{"formula": "Cu-Au-Sn compound CuAuSn", "sg": "I4/mmm", "case": "(100) top surface, current along [010], single crystal with fully diffuse surfaces", "xc": "r2SCAN + a Boltzmann size-effect model", "remark": "not checked against measurements; its bulk resistivity comes from a calculation that missed its lab check", "electrical resistivity at T = 295 K for a square cross-section interconnect line with 5 nm width [μΩ-cm]": 28.4, "electrical resistivity at T = 295 K for a square cross-section interconnect line with 10 nm width [μΩ-cm]": 18.5, "electrical resistivity at T = 295 K for a square cross-section interconnect line with 20 nm width [μΩ-cm]": 13.5}
{"formula": "(2×2)-O_fcc/Ir(111) at θ_O = 0.25", "case": "surface Ir atom (bonded to 9 Ir, and to N of the adsorbate; 1.2 Å below the adsorbate-free surface's top heavy atom) beside intact adsorbed NH3, coverage 0.98 per nm²", "xc": "r2SCAN+rVV10", "min. Ir-Ir bond distance [Å]": 2.72, "longest Ir-Ir bond distance [Å]": 2.73, "surface–adsorbate Ir–N bond length [Å]": 2.13}
{"formula": "gaseous TaCl4(NEt2)", "case": "name: tetrachloro(diethylamido)tantalum", "xc": "PBE0-D3(BJ)//ωB97X-D3(BJ)", "remark": "not checked against measurements; the ion is at best metastable", "AIE [eV]": 8.20}
{"formula": "non-crystalline RuO2 skin on Ru(0001) carrying 3.8 OH groups per nm² (native oxide of ruthenium, modelled)", "case": "reaction Ru(EtCp)2 → C14H17Ru* + H* (by C-H scission, on the surface's metal atoms; Ru(EtCp)2 = bis(ethylcyclopentadienyl)ruthenium) at a full inhibitor layer of (dimethylamino)trimethylsilane (bound by SiMe3(NMe2) + H* → SiC3H9* + C2H7N; 2.5 per nm²), less one molecule per cell,, 1.57 nm² cell", "xc": "r2SCAN+rVV10", "remark": "not checked against measurements; from a constrained structure, not a true saddle; one patch of a glass that a learned potential made", "ETS − E(separated reactants) [eV]": -0.10, "barrier height measured from the adsorbed state [eV]": 0.80, "transition-state energy difference between the inhibited and uninhibited surfaces (inhibited − uninhibited, each at its best site) [eV]": -0.04}
{"formula": "EtSH adsorbed on amorphous SiO2 with 4.1 OH per nm²", "case": "coverage 0.69 per nm², intact", "xc": "r2SCAN+rVV10", "remark": "one small patch, and a learned potential made the glass; the surface is metastable, as it has a lower form", "shortest H-bond distance r(H···S), surface O-H donor [Å]": 2.18}
{"formula": "NiCl2* + SiCl3* -> NiCl* + SiCl4* on Ni/Si-terminated NiSi (111)", "xc": "RPBE//rev-vdW-DF2", "remark": "this method puts whole depositions too far uphill", "surface reaction energy ΔE, each adsorbate in its own cell [eV]": 0.41}
{"formula": "anatase-type TiO2 with a clean exposed (101) plane", "case": "ordered monolayer of the alcohol C18H38O (R-OH → RO* + H*, R = octadecyl, H* on a surface anion), 3.45 molecules per nm², 2 per cell", "xc": "r2SCAN+rVV10 on rev-vdW-DF2 geometries", "remark": "this kind of calculation missed its lab check; such changes were mostly too negative; protons moved, so the layer isn't quite the equation's product", "work function change upon coating (vacuum level shift, no band bending) [eV]": -1.74}
{"formula": "OH-covered (0001) face of α-Al2O3 bearing 15.3 bridging OH groups per square nanometre", "case": "ordered monolayer of the silanetriol C2H8O3Si (O-H* + R-Si(OH)3 → O-Si(OH)2R* + H2O, R = ethyl), 5.11 molecules per nm², 1 per cell", "xc": "rev-vdW-DF2", "remark": "not checked against measurements; the silanes aren't cross-linked", "reaction energy per molecule relative to the uncoated surface and gas-phase molecules (negative = favorable) [eV]": -0.09, "area-normalized reaction energy with respect to the uncoated substrate and the vapor (negative values favorable) [eV/nm²]": -0.5}
{"formula": "aqueous cleavage of the Si-O bond of Si(OSiH3)2F-OSiH3 (a cluster model of SiO2) by water (helped by NH4⁺)", "case": "3 further explicit waters, etchant at 1 mol/L, associative path", "xc": "LC-ωPBE-D3(BJ)/SMD//B3LYP-D4", "remark": "this method missed its lab check", "activation free energy at 25 °C (largest rise from the reactants or any earlier minimum) [kJ mol⁻¹]": 63.6, "log10 of the per-bond transition state theory rate in s⁻¹ at 25 °C in 1 M etchant": 1.7}
{"formula": "single Cd atom on freestanding graphene containing a 21.8° tilt grain boundary composed of 5-7 rings", "xc": "RPBE on r2SCAN+rVV10 geometries", "remark": "the same calculation in r2SCAN+rVV10 missed its lab check", "maximum binding energy over all sites, relative to the free atom (positive = bound) [eV]": -0.11, "energy at the top of the pass-through barrier, relative to the atom far from the sheet [eV]": 9.73, "energy of the lowest-energy site referenced to the adatom on the pristine sheet [eV]": 0.00, "ETS for penetration vs. adatom on the pristine sheet [eV]": 9.62}
{"formula": "near-interfacial V_O defect with one N atom added, a-Al2O3 on a-InGa3Zn2O8", "case": "4.9 Å into the amorphous InGa3Zn2O8 from interface 1", "xc": "HISS", "remark": "one site in one model; shallow levels aren't counted; includes a wider rearrangement of the stack", "stable charge state at the VBM of amorphous InGa3Zn2O8 [e]": 3, "equilibrium charge state at EF = EC in a-InGa3Zn2O8 [e]": -1}
{"formula": "the aqueous oxidation of the Ge-Sn bond of GeF3-SnH3 (a cluster model of GeSn) by peracetic acid", "case": "3 further explicit waters, etchant at 1 mol/L, multistep oxidation", "xc": "PBE0-D3(BJ)/SMD//B3LYP-D4", "remark": "this method missed its lab check; no saddle was found, so a constrained structure stands in for it", "free energy of the Sn–O bond-forming transition state TS1 relative to the isolated reactants at 25 °C [kJ mol⁻¹]": 45.9}
{"formula": "β-Si3N4(0001) terminated by 6.0 NH2 and 6.0 NH per nm², after substitution of 2.0 NH2 per nm² by Cl", "case": "1.50 nm² cell", "xc": "r2SCAN+rVV10", "HOMO level of the slab's upper half relative to vacuum [eV]": -5.15, "LUMO level of the upper half of the slab relative to vacuum [eV]": -0.63}
{"formula": "first transition state in the aqueous cleavage of the Si-Si bond of SiH2-SiH2 in the ring SiH2(SiH2)3 (a cluster model of amorphous silicon) by water", "case": "3 further explicit waters, in pure water, direct path with no adduct; at this point: Si-O forms, Si-Si breaks and H transfer", "xc": "ωB97M-V/SMD//B3LYP-D4", "Si-Si Wiberg bond order (bond to the leaving group)": 0.11, "net atomic charge of the silicon centre from intrinsic atomic orbitals [e]": 0.77, "leaving Si atom charge (IAO) [e]": -0.37, "bond order (Wiberg) of the nascent Si–O bond": 0.58}
{"formula": "gas-phase dissociation SiEt3Cl → SiEt3 + Cl", "xc": "ωB97M-V//ωB97X-D3(BJ)", "remark": "not checked against measurements", "D_0 [eV]": 5.19}
{"formula": "Ru", "sg": "P6_3/mmc", "case": "suspended 0.8 nm diameter [2-1-10]-oriented nanowire, 10 atoms per repeat", "xc": "RPBE on rescaled r2SCAN geometries", "remark": "functionals differ widely on its moments", "density of states at the Fermi level [states/(eV atom)]": 1.68}
{"formula": "indium gallium zinc oxide InGaZnO4", "sg": "P2/m", "case": "Pt_i defect, with its cations ordered, in the lowest form on its migration path", "xc": "HSE", "remark": "a rival form or path lies close; not checked against measurements", "relaxation volume in charge state +2 with the Fermi level at the valence band maximum [Å^3]": 25.3, "ΔV_rel (q = +2, EF = EC) [Å^3]": 32.7}
{"formula": "OH* → H* + O* on O-precovered Rh(111) (9.9 O atoms/nm²)", "case": "1.01 nm² cell", "xc": "rev-vdW-DF2", "remark": "this method missed its lab check on clean surfaces' barriers; the layer rearranges into a higher form than its reference, and a lower one may exist; the search may have missed a lower arrangement of the layer; the products may have a lower form, or attract", "reverse Ea relative to isolated adsorbed products [eV]": 0.61}
{"formula": "yttrium aluminum nitride YAl3N4", "sg": "Cm", "case": "La_Y defect, an ordered alloy", "xc": "DD-RSH-CAM", "minimum stable charge state [e]": 0.00}
{"formula": "clean Ge(001)-2x1", "case": "reaction As (adatom) + Ge (top layer) → As (top layer) + Ge (adatom) (incorporation of an adatom), 2.56 nm² cell", "xc": "rev-vdW-DF2//r2SCAN+rVV10", "remark": "not checked against measurements", "ΔE of incorporation (negative = energetically favorable) [eV]": -0.34}
{"formula": "MoO2Cl2 adsorbed on Mo(110) with a precoverage of 7.1 NH nm⁻²", "case": "1.12 nm² cell", "xc": "rev-vdW-DF2", "remark": "the layer rearranges into a higher form than its reference, and a lower one may exist; an adsorbed state may be short-lived; it may split as it lands; the layer has a lower arrangement that the search missed; the search may have missed a lower arrangement of the layer", "net Bader charge of the adsorbate [e]": -2.34, "adsorption-induced work function change [eV]": 0.83, "largest harmonic frequency of the adsorbed species [cm^-1]": 488}
{"formula": "monoclinic Ga2O3", "case": "H_i-Hf_Ga complex, charge 0, at a 6-fold site of Ga, Cs symmetry, local vibrational mode: the 2nd highest of 3", "xc": "HSE06 at r2SCAN's lattice", "ω_harm (80-site cell, 1 k-point) [cm^-1]": 1276}
{"formula": "unsupported 8-cation-layer Hf0.5Zr0.5O2 (011) slab cleaved from the monoclinic P21/c phase", "case": "Hf and Zr in alternate planes, with 4 H2O taken up on each face per 38 Å² cell", "xc": "r2SCAN+rVV10", "remark": "not checked against measurements; some molecules are loosely bound and turn easily; sensitive to the arrangement of H", "average nearest-neighbour bond length in cation plane 7 starting from the higher-vacuum-level face [Å]": 2.130, "average nearest-neighbour bond length in cation plane 8 starting from the higher-vacuum-level face [Å]": 2.135}
{"formula": "protolysis transition state (TaF5 + CH3CH(CH3)OH → Ta(CH3CH(CH3)O)F4 + HF, gas phase)", "case": "singlet path", "xc": "ωB97X-D3(BJ)", "distance between the H and F atoms of the bond being made [Å]": 1.05, "Mayer bond order (MBO) of the H–F bond being formed": 0.65}